Simulation summary

[DFT-r2SCAN] beta-Si3N4, S-for-N substitution (SN), charge +1, on the N site with 3 Si at 1.73 Å, atom: N with 3 Si at 1.69 to 1.74 Å, 2.9 Å from the defect: net Bader charge on N in the ground state = -2.31 e, N Bader charge variation ΔQ with respect to the perfect lattice = 0.00 e